Within DFT-LDA, hexagonal boron nitride (BN) [P-6m2, hexagonal] is found to have a total-energy difference E − E_P63/mmc of -2.14 meV/atom.
Within PET-OMat-S (machine-learned potential), Mg [Im-3m] is found to have a total-energy difference E − E_P63/mmc of 19.89 meV/atom.